formula, symmetry, functional, remark, energy of mixing from AlAs and AlSb in the Fm-3m structure [meV/atom]
Al4SbAs3, Pm-3m, r²SCAN, doubtful: the cell and its end members may not have kept one structure, 59.39
Al2SbAs, P4/mmm, DFT-LDA, doubtful: the cell and its end members may not have kept one structure, 67.52